Computed values

compound & symmetry & system & method & atomic volume [Å3/atom] \\
\hline
HfZrN & Cmmm, no. 65 & under uniaxial strain of -1% in the [010] direction & PET-OMat-S (machine-learned potential) & 15.8 \\
SrBaZr₂O₆ & P4/mmm, no. 123 & under uniaxial strain of -0.75% in the [100] direction & rigid-ion Morse (force field) & 14.5 \\